Relaxed structures from a DFT study of Ni at the Σ13 (431)[-111] symmetric tilt grain boundary in bcc Mo

They can include metastable forms and reference structures, such as a clean host or a free molecule. Learned potentials proposed many of the starting structures, and made any amorphous part.

A periodic cell (Mo159Ni), relaxed in r2SCAN with the first 24 atoms held:
160
Lattice="10.9146 0 0 -4.5478 9.2756 0 0 0 25.2111" pbc="T T T"
Mo 1.447 1.663 0.618
Mo 4.175 1.663 0.618
Mo 6.904 1.663 0.618
Mo 9.633 1.663 0.618
Mo -2.049 4.208 0.898
Mo 0.68 4.208 0.898
Mo 3.409 4.208 0.898
Mo 6.138 4.208 0.898
Mo -2.865 6.838 1.715
Mo -0.137 6.838 1.715
Mo 2.592 6.838 1.715
Mo 5.321 6.838 1.715
Mo -0.591 2.2 23.496
Mo 2.138 2.2 23.496
Mo 4.866 2.2 23.496
Mo 7.595 2.2 23.496
Mo -4.323 8.845 24.313
Mo -1.594 8.845 24.313
Mo 1.135 8.845 24.313
Mo 3.864 8.845 24.313
Mo -0.827 6.301 24.593
Mo 1.902 6.301 24.593
Mo 4.63 6.301 24.593
Mo 7.359 6.301 24.593
Mo -3.893 9.237 2.329
Mo -1.165 9.238 2.332
Mo 1.564 9.238 2.33
Mo 4.293 9.238 2.333
Mo -0.268 2.507 2.946
Mo 2.46 2.507 2.946
Mo 5.189 2.507 2.946
Mo 7.918 2.506 2.946
Mo -1.126 4.963 3.457
Mo 1.604 4.964 3.457
Mo 4.331 4.964 3.458
Mo 7.06 4.963 3.456
Mo -2.057 7.463 4.163
Mo 0.675 7.463 4.162
Mo 3.399 7.464 4.163
Mo 6.13 7.46 4.161
Mo 1.578 0.689 4.78
Mo 4.306 0.689 4.778
Mo 7.034 0.689 4.78
Mo 9.764 0.687 4.778
Mo 0.655 3.188 5.381
Mo 3.38 3.189 5.383
Mo 6.109 3.189 5.382
Mo 8.84 3.188 5.383
Mo -0.225 5.67 5.973
Mo 2.499 5.672 5.978
Mo 5.228 5.672 5.972
Mo 7.96 5.67 5.976
Mo -3.893 8.177 6.639
Mo -1.155 8.175 6.637
Mo 1.56 8.18 6.648
Mo 4.296 8.178 6.642
Mo -0.224 1.387 7.237
Mo 2.504 1.386 7.235
Mo 5.229 1.392 7.238
Mo 7.962 1.388 7.234
Mo -1.139 3.88 7.846
Mo 1.581 3.886 7.846
Mo 4.305 3.897 7.84
Mo 7.032 3.887 7.84
Mo -2.057 6.381 8.449
Mo 0.669 6.386 8.459
Mo 3.393 6.385 8.458
Mo 6.116 6.382 8.454
Mo -2.994 8.865 9.111
Mo 2.469 8.892 9.144
Mo -0.285 8.895 9.173
Mo 5.195 8.889 9.157
Mo 0.722 2.035 9.692
Mo 3.426 2.079 9.669
Mo 6.154 2.077 9.665
Mo 8.884 2.075 9.668
Mo -0.204 4.603 10.303
Mo 2.487 4.609 10.327
Mo 5.227 4.624 10.306
Mo 7.965 4.617 10.281
Mo -1.247 6.997 10.89
Mo 1.476 7.042 10.898
Mo 4.202 7.029 10.902
Mo 6.948 7.028 10.888
Ni 2.465 0.237 11.515
Mo 5.225 0.398 11.654
Mo 7.932 0.397 11.688
Mo 10.637 0.361 11.694
Mo -0.994 2.914 11.999
Mo 1.748 2.86 12.02
Mo 4.451 2.913 12.001
Mo 7.183 2.947 11.999
Mo 2.187 7.647 13.221
Mo 4.914 7.623 13.225
Mo -3.273 7.654 13.191
Mo -0.564 7.74 13.178
Mo 0.229 5.128 13.434
Mo -2.487 5.128 13.453
Mo 2.942 5.082 13.451
Mo 5.688 5.096 13.481
Mo 6.507 2.476 14.339
Mo 9.221 2.486 14.337
Mo 1.032 2.517 14.35
Mo 3.775 2.496 14.352
Mo 2.068 0.085 14.893
Mo 4.811 0.077 14.944
Mo 7.535 0.062 14.937
Mo 10.256 0.078 14.929
Mo -1.555 6.799 15.513
Mo 1.16 6.794 15.515
Mo 3.905 6.79 15.541
Mo 6.636 6.791 15.528
Mo -0.71 4.347 16.052
Mo 2.02 4.349 16.058
Mo 4.755 4.337 16.052
Mo 7.487 4.341 16.056
Mo 0.227 1.829 16.767
Mo 2.954 1.829 16.766
Mo 5.692 1.826 16.775
Mo 8.416 1.826 16.771
Mo -3.401 8.6 17.358
Mo -0.68 8.598 17.366
Mo 2.054 8.594 17.375
Mo 4.786 8.594 17.372
Mo -2.483 6.096 17.972
Mo 0.24 6.096 17.972
Mo 2.971 6.094 17.969
Mo 5.706 6.094 17.976
Mo -1.604 3.605 18.57
Mo 1.122 3.606 18.569
Mo 3.852 3.603 18.569
Mo 6.583 3.606 18.571
Mo 2.059 1.086 19.238
Mo 4.787 1.085 19.241
Mo 7.518 1.084 19.242
Mo 10.246 1.084 19.241
Mo -1.612 7.872 19.827
Mo 1.117 7.871 19.827
Mo 3.848 7.871 19.829
Mo 6.577 7.872 19.829
Mo -0.69 5.368 20.432
Mo 2.039 5.366 20.432
Mo 4.769 5.367 20.431
Mo 7.498 5.367 20.432
Mo 0.225 2.859 21.049
Mo 2.954 2.859 21.049
Mo 5.683 2.86 21.049
Mo 8.412 2.859 21.05
Mo 1.156 0.351 21.751
Mo 3.885 0.351 21.751
Mo 6.614 0.351 21.752
Mo 9.343 0.35 21.752
Mo -2.536 7.167 22.265
Mo 0.192 7.167 22.265
Mo 2.92 7.167 22.266
Mo 5.65 7.167 22.266
Mo -1.619 4.613 22.88
Mo 1.11 4.613 22.878
Mo 3.839 4.613 22.879
Mo 6.569 4.612 22.88

A slab (Mo159Ni), relaxed in r2SCAN with the first 24 atoms held:
160
Lattice="10.9146 0 0 -4.5478 9.2756 0 0 0 36.94" pbc="T T F"
Mo -0.585 2.224 16.757
Mo 2.144 2.224 16.757
Mo 4.873 2.224 16.757
Mo 7.601 2.224 16.757
Mo -4.319 8.871 17.565
Mo -1.59 8.871 17.565
Mo 1.139 8.871 17.565
Mo 3.868 8.871 17.565
Mo -0.819 6.332 17.856
Mo 1.911 6.332 17.856
Mo 4.639 6.332 17.856
Mo 7.368 6.332 17.856
Mo 1.452 1.682 19.084
Mo 4.18 1.682 19.084
Mo 6.909 1.682 19.084
Mo 9.638 1.682 19.084
Mo -2.052 4.222 19.363
Mo 0.677 4.222 19.363
Mo 3.405 4.222 19.363
Mo 6.134 4.222 19.363
Mo -2.862 6.845 20.187
Mo -0.134 6.845 20.187
Mo 2.595 6.845 20.187
Mo 5.324 6.845 20.187
Mo -3.422 7.448 6.495
Mo -0.694 7.448 6.495
Mo 2.035 7.448 6.495
Mo 4.764 7.448 6.495
Mo 0.179 5.028 7.018
Mo 2.908 5.028 7.018
Mo 5.636 5.028 7.018
Mo 8.365 5.028 7.018
Mo 1.141 2.526 7.618
Mo 3.87 2.526 7.618
Mo 6.598 2.526 7.618
Mo 9.327 2.526 7.618
Mo 2.033 0.051 8.11
Mo 4.762 0.051 8.11
Mo 7.49 0.051 8.11
Mo 10.219 0.051 8.11
Mo -1.568 6.813 8.769
Mo 1.161 6.813 8.769
Mo 3.89 6.813 8.769
Mo 6.618 6.813 8.769
Mo -0.68 4.31 9.372
Mo 2.048 4.31 9.372
Mo 4.777 4.31 9.372
Mo 7.506 4.31 9.372
Mo 0.263 1.811 9.998
Mo 2.991 1.811 9.998
Mo 5.72 1.811 9.998
Mo 8.449 1.811 9.998
Mo -3.395 8.609 10.602
Mo -0.667 8.609 10.602
Mo 2.062 8.609 10.602
Mo 4.791 8.609 10.602
Mo -2.493 6.096 11.256
Mo 0.236 6.096 11.257
Mo 2.965 6.096 11.256
Mo 5.693 6.096 11.256
Mo -1.598 3.587 11.849
Mo 1.13 3.587 11.849
Mo 3.859 3.587 11.849
Mo 6.588 3.587 11.849
Mo 2.063 1.083 12.498
Mo 4.791 1.083 12.498
Mo 7.52 1.083 12.498
Mo 10.249 1.083 12.498
Mo -1.614 7.886 13.09
Mo 1.115 7.886 13.09
Mo 3.844 7.886 13.09
Mo 6.572 7.886 13.09
Mo -0.675 5.379 13.701
Mo 2.054 5.379 13.701
Mo 4.782 5.379 13.701
Mo 7.511 5.379 13.701
Mo 0.236 2.873 14.312
Mo 2.965 2.873 14.312
Mo 5.694 2.873 14.312
Mo 8.422 2.873 14.312
Mo 1.163 0.369 15.008
Mo 3.892 0.369 15.008
Mo 6.621 0.368 15.008
Mo 9.349 0.369 15.008
Mo -2.529 7.182 15.521
Mo 0.2 7.182 15.521
Mo 2.928 7.182 15.522
Mo 5.656 7.182 15.521
Mo -1.609 4.632 16.149
Mo 1.12 4.632 16.149
Mo 3.849 4.631 16.149
Mo 6.577 4.632 16.148
Mo -3.888 9.255 20.791
Mo -1.162 9.257 20.796
Mo 1.568 9.255 20.793
Mo 4.297 9.256 20.797
Mo -0.262 2.533 21.413
Mo 2.467 2.532 21.416
Mo 5.194 2.532 21.416
Mo 7.923 2.533 21.415
Mo -1.115 4.991 21.931
Mo 1.614 4.992 21.931
Mo 4.341 4.992 21.933
Mo 7.07 4.99 21.932
Mo -2.043 7.496 22.628
Mo 0.686 7.496 22.629
Mo 3.412 7.494 22.628
Mo 6.143 7.494 22.627
Mo 1.587 0.728 23.241
Mo 4.322 0.726 23.238
Mo 7.044 0.727 23.239
Mo 9.777 0.724 23.234
Mo 0.656 3.233 23.849
Mo 3.382 3.233 23.848
Mo 6.109 3.233 23.85
Mo 8.839 3.229 23.848
Mo -0.218 5.705 24.441
Mo 2.509 5.703 24.447
Mo 5.237 5.705 24.443
Mo 7.964 5.706 24.44
Mo -3.875 8.207 25.09
Mo -1.148 8.208 25.086
Mo 1.58 8.208 25.091
Mo 4.312 8.213 25.091
Mo -0.228 1.442 25.685
Mo 2.509 1.441 25.676
Mo 5.225 1.449 25.695
Mo 7.957 1.444 25.681
Mo -1.137 3.962 26.323
Mo 1.605 3.954 26.346
Mo 4.325 3.954 26.347
Mo 7.058 3.96 26.334
Mo -2.01 6.434 26.945
Mo 0.709 6.435 26.945
Mo 3.441 6.434 26.944
Mo 6.167 6.435 26.949
Mo -2.948 8.931 27.575
Mo -0.23 8.942 27.565
Mo 2.501 8.937 27.567
Mo 5.224 8.927 27.566
Mo 0.662 2.144 28.101
Mo 3.392 2.164 28.194
Mo 6.158 2.164 28.174
Mo 8.874 2.164 28.165
Mo -0.213 4.63 28.807
Mo 2.496 4.715 28.836
Mo 5.198 4.657 28.846
Mo 7.948 4.669 28.829
Mo 7.038 7.147 29.319
Mo -1.144 7.154 29.328
Mo 1.589 7.154 29.309
Mo 4.332 7.164 29.328
Mo 2.493 0.318 29.911
Mo 5.171 0.398 29.927
Mo 7.91 0.399 29.924
Mo 10.678 0.427 29.883
Ni 1.566 2.772 30.241
Mo -1.166 2.82 30.429
Mo 4.312 2.783 30.436
Mo 7.062 2.797 30.456

A slab (Mo160Ni), relaxed in r2SCAN with the first 24 atoms held:
161
Lattice="10.9146 0 0 -4.5478 9.2756 0 0 0 36.94" pbc="T T F"
Mo -0.585 2.224 16.757
Mo 2.144 2.224 16.757
Mo 4.873 2.224 16.757
Mo 7.601 2.224 16.757
Mo -4.319 8.871 17.565
Mo -1.59 8.871 17.565
Mo 1.139 8.871 17.565
Mo 3.868 8.871 17.565
Mo -0.819 6.332 17.856
Mo 1.911 6.332 17.856
Mo 4.639 6.332 17.856
Mo 7.368 6.332 17.856
Mo 1.452 1.682 19.084
Mo 4.18 1.682 19.084
Mo 6.909 1.682 19.084
Mo 9.638 1.682 19.084
Mo -2.052 4.222 19.363
Mo 0.677 4.222 19.363
Mo 3.405 4.222 19.363
Mo 6.134 4.222 19.363
Mo -2.862 6.845 20.187
Mo -0.134 6.845 20.187
Mo 2.595 6.845 20.187
Mo 5.324 6.845 20.187
Mo -3.422 7.448 6.495
Mo -0.693 7.448 6.495
Mo 2.035 7.448 6.495
Mo 4.764 7.448 6.495
Mo 0.179 5.028 7.017
Mo 2.908 5.028 7.017
Mo 5.637 5.028 7.017
Mo 8.365 5.028 7.017
Mo 1.141 2.526 7.618
Mo 3.87 2.526 7.618
Mo 6.598 2.526 7.618
Mo 9.327 2.526 7.618
Mo 2.033 0.052 8.109
Mo 4.762 0.052 8.109
Mo 7.49 0.051 8.109
Mo 10.219 0.051 8.11
Mo -1.567 6.813 8.769
Mo 1.161 6.813 8.769
Mo 3.89 6.813 8.769
Mo 6.618 6.813 8.769
Mo -0.68 4.311 9.372
Mo 2.048 4.311 9.372
Mo 4.777 4.311 9.372
Mo 7.506 4.311 9.372
Mo 0.263 1.812 9.998
Mo 2.992 1.812 9.998
Mo 5.72 1.812 9.998
Mo 8.449 1.812 9.998
Mo -3.395 8.609 10.602
Mo -0.666 8.609 10.602
Mo 2.062 8.609 10.602
Mo 4.791 8.609 10.602
Mo -2.492 6.097 11.256
Mo 0.236 6.097 11.256
Mo 2.965 6.097 11.256
Mo 5.693 6.097 11.256
Mo -1.598 3.587 11.849
Mo 1.131 3.587 11.849
Mo 3.86 3.587 11.849
Mo 6.588 3.587 11.849
Mo 2.063 1.083 12.498
Mo 4.792 1.083 12.498
Mo 7.52 1.083 12.498
Mo 10.249 1.083 12.498
Mo -1.614 7.886 13.09
Mo 1.115 7.886 13.09
Mo 3.844 7.886 13.09
Mo 6.572 7.886 13.09
Mo -0.675 5.379 13.701
Mo 2.054 5.379 13.701
Mo 4.783 5.379 13.701
Mo 7.512 5.379 13.7
Mo 0.236 2.873 14.312
Mo 2.965 2.873 14.312
Mo 5.694 2.873 14.312
Mo 8.423 2.873 14.312
Mo 1.164 0.369 15.008
Mo 3.892 0.369 15.008
Mo 6.621 0.369 15.008
Mo 9.35 0.369 15.008
Mo -2.529 7.182 15.521
Mo 0.199 7.182 15.521
Mo 2.928 7.182 15.521
Mo 5.657 7.182 15.521
Mo -1.609 4.631 16.149
Mo 1.12 4.632 16.149
Mo 3.849 4.631 16.149
Mo 6.577 4.632 16.149
Mo -3.889 9.255 20.794
Mo -1.161 9.256 20.793
Mo 1.567 9.255 20.793
Mo 4.296 9.255 20.792
Mo -0.262 2.532 21.416
Mo 2.467 2.531 21.415
Mo 5.195 2.532 21.416
Mo 7.923 2.532 21.413
Mo -1.115 4.99 21.93
Mo 1.614 4.992 21.932
Mo 4.342 4.992 21.932
Mo 7.071 4.991 21.931
Mo -2.042 7.498 22.63
Mo 0.685 7.497 22.63
Mo 3.413 7.496 22.629
Mo 6.142 7.497 22.628
Mo 1.593 0.728 23.24
Mo 4.321 0.727 23.24
Mo 7.049 0.728 23.238
Mo 9.776 0.729 23.238
Mo 0.659 3.233 23.846
Mo 3.383 3.232 23.848
Mo 6.112 3.233 23.849
Mo 8.843 3.237 23.852
Mo -0.216 5.707 24.439
Mo 2.512 5.707 24.445
Mo 5.238 5.707 24.443
Mo 7.965 5.71 24.437
Mo -3.88 8.214 25.089
Mo -1.149 8.21 25.093
Mo 1.58 8.208 25.091
Mo 4.311 8.213 25.089
Mo -0.22 1.445 25.683
Mo 2.506 1.444 25.686
Mo 5.231 1.447 25.684
Mo 7.957 1.438 25.688
Mo -1.142 3.946 26.308
Mo 1.607 3.957 26.334
Mo 4.325 3.958 26.339
Mo 7.05 3.958 26.334
Mo -2.025 6.441 26.93
Mo 6.167 6.44 26.939
Mo 0.712 6.434 26.953
Mo 3.437 6.444 26.951
Mo -2.953 8.93 27.571
Mo -0.223 8.927 27.574
Mo 2.5 8.945 27.564
Mo 5.232 8.94 27.571
Mo 0.707 2.166 28.179
Mo 3.433 2.158 28.176
Mo 6.16 2.163 28.173
Mo 8.883 2.156 28.161
Mo -0.3 4.662 28.779
Mo 5.198 4.678 28.829
Mo 7.935 4.677 28.809
Mo 2.504 4.681 28.859
Mo 4.325 7.165 29.327
Mo 7.058 7.153 29.318
Mo -1.122 7.153 29.357
Mo 1.61 7.178 29.378
Mo 2.466 0.349 29.935
Mo 5.181 0.377 29.934
Mo 7.923 0.39 29.92
Mo 10.64 0.404 29.932
Mo 7.059 2.805 30.435
Mo -1.136 2.849 30.456
Mo 1.611 2.792 30.481
Mo 4.283 2.791 30.454
Ni 0.79 5.22 30.78

A slab (Mo159Ni), relaxed in r2SCAN with the first 24 atoms held:
160
Lattice="10.9146 0 0 -4.5478 9.2756 0 0 0 36.94" pbc="T T F"
Mo -0.585 2.224 16.757
Mo 2.144 2.224 16.757
Mo 4.873 2.224 16.757
Mo 7.601 2.224 16.757
Mo -4.319 8.871 17.565
Mo -1.59 8.871 17.565
Mo 1.139 8.871 17.565
Mo 3.868 8.871 17.565
Mo -0.819 6.332 17.856
Mo 1.911 6.332 17.856
Mo 4.639 6.332 17.856
Mo 7.368 6.332 17.856
Mo 1.452 1.682 19.084
Mo 4.18 1.682 19.084
Mo 6.909 1.682 19.084
Mo 9.638 1.682 19.084
Mo -2.052 4.222 19.363
Mo 0.677 4.222 19.363
Mo 3.405 4.222 19.363
Mo 6.134 4.222 19.363
Mo -2.862 6.845 20.187
Mo -0.134 6.845 20.187
Mo 2.595 6.845 20.187
Mo 5.324 6.845 20.187
Mo -3.422 7.449 6.495
Mo -0.693 7.449 6.495
Mo 2.036 7.449 6.495
Mo 4.764 7.449 6.495
Mo 0.18 5.029 7.018
Mo 2.909 5.029 7.018
Mo 5.637 5.029 7.017
Mo 8.366 5.029 7.018
Mo 1.141 2.527 7.618
Mo 3.87 2.527 7.618
Mo 6.599 2.527 7.618
Mo 9.327 2.527 7.618
Mo 2.033 0.052 8.11
Mo 4.762 0.052 8.11
Mo 7.491 0.052 8.11
Mo 10.219 0.052 8.11
Mo -1.567 6.814 8.769
Mo 1.161 6.814 8.77
Mo 3.89 6.814 8.77
Mo 6.619 6.814 8.769
Mo -0.68 4.311 9.372
Mo 2.049 4.311 9.372
Mo 4.777 4.311 9.372
Mo 7.506 4.311 9.372
Mo 0.263 1.812 9.999
Mo 2.992 1.812 9.998
Mo 5.721 1.812 9.998
Mo 8.449 1.812 9.998
Mo -3.395 8.61 10.602
Mo -0.666 8.61 10.602
Mo 2.062 8.61 10.602
Mo 4.791 8.61 10.602
Mo -2.492 6.097 11.257
Mo 0.236 6.097 11.257
Mo 2.965 6.097 11.257
Mo 5.694 6.097 11.257
Mo -1.598 3.587 11.849
Mo 1.131 3.587 11.85
Mo 3.86 3.587 11.849
Mo 6.588 3.587 11.849
Mo 2.063 1.083 12.498
Mo 4.792 1.083 12.498
Mo 7.52 1.083 12.498
Mo 10.249 1.083 12.498
Mo -1.614 7.886 13.09
Mo 1.115 7.886 13.09
Mo 3.844 7.886 13.09
Mo 6.572 7.886 13.09
Mo -0.674 5.38 13.701
Mo 2.054 5.38 13.701
Mo 4.783 5.379 13.701
Mo 7.512 5.38 13.701
Mo 0.236 2.874 14.312
Mo 2.965 2.874 14.312
Mo 5.694 2.874 14.312
Mo 8.422 2.874 14.312
Mo 1.164 0.369 15.008
Mo 3.893 0.369 15.008
Mo 6.621 0.369 15.008
Mo 9.349 0.369 15.008
Mo -2.529 7.183 15.521
Mo 0.199 7.182 15.522
Mo 2.928 7.182 15.521
Mo 5.657 7.183 15.522
Mo -1.609 4.632 16.149
Mo 1.12 4.631 16.15
Mo 3.849 4.632 16.15
Mo 6.577 4.631 16.15
Mo -3.889 9.255 20.789
Mo -1.161 9.255 20.794
Mo 1.569 9.256 20.79
Mo 4.298 9.256 20.793
Mo -0.262 2.533 21.416
Mo 2.466 2.532 21.416
Mo 5.195 2.533 21.418
Mo 7.924 2.533 21.417
Mo -1.114 4.992 21.932
Mo 1.616 4.992 21.932
Mo 4.342 4.992 21.931
Mo 7.072 4.991 21.928
Mo -2.046 7.497 22.632
Mo 0.69 7.496 22.629
Mo 3.412 7.498 22.63
Mo 6.141 7.496 22.627
Mo 1.594 0.73 23.24
Mo 4.323 0.73 23.236
Mo 7.052 0.728 23.238
Mo 9.78 0.728 23.238
Mo 0.657 3.236 23.848
Mo 8.839 3.236 23.849
Mo 3.382 3.233 23.853
Mo 6.112 3.237 23.851
Mo -0.214 5.706 24.438
Mo 2.516 5.707 24.446
Mo 5.243 5.71 24.438
Mo 7.971 5.708 24.443
Mo -3.88 8.21 25.094
Mo -1.14 8.21 25.08
Mo 1.576 8.217 25.099
Mo 4.309 8.212 25.095
Mo -0.227 1.449 25.676
Mo 2.505 1.443 25.683
Mo 5.236 1.45 25.681
Mo 7.963 1.45 25.681
Mo -1.121 3.954 26.34
Mo 1.605 3.966 26.339
Mo 4.337 3.969 26.339
Mo 7.064 3.964 26.342
Mo -2.003 6.437 26.945
Mo 0.712 6.444 26.94
Mo 3.454 6.443 26.946
Mo 6.166 6.436 26.951
Mo -2.968 8.914 27.506
Mo -0.257 8.949 27.583
Mo 2.497 8.94 27.565
Mo 5.228 8.953 27.582
Mo 3.449 2.183 28.149
Mo 0.729 2.139 28.174
Mo 6.163 2.152 28.169
Mo 8.889 2.169 28.169
Mo -0.232 4.666 28.828
Mo 5.215 4.675 28.848
Mo 7.941 4.686 28.834
Mo 2.461 4.677 28.853
Mo -1.134 7.153 29.314
Mo 1.569 7.164 29.319
Mo 4.323 7.168 29.321
Mo 7.076 7.185 29.29
Ni 2.433 0.411 29.727
Mo 5.199 0.348 29.911
Mo 7.905 0.385 29.941
Mo 10.632 0.428 29.922
Mo -1.132 2.805 30.449
Mo 1.549 2.824 30.425
Mo 4.27 2.758 30.401
Mo 7.045 2.771 30.441
